Pt(001) on MgGa2O4(001) (spinel structure); r²SCAN+rVV10 with HSE06 band edges; Schottky barrier to the conduction band: 2.19 eV
single-layer MoTe2/TiS2 interface; r²SCAN+rVV10 with HSE06 band edges (remark: this method failed a lab check: a barrier's change between two contacts, against spectra); Schottky barrier to the conduction band: 1.375 eV; Schottky barrier to the valence band: 0.001 eV
AlGaSb2(110)/RuB2 interface; r²SCAN with HSE06 band edges (remark: this method failed its lab check); Schottky barrier to the conduction band: 0.52 eV; Schottky barrier to the valence band: 0.33 eV
single-layer HfS2/PdBi2 interface; r²SCAN+rVV10 with HSE06 band edges (remark: this method failed a lab check: a barrier's change between two contacts, against spectra); Schottky barrier to the conduction band: 0.239 eV; Schottky barrier to the valence band: 1.814 eV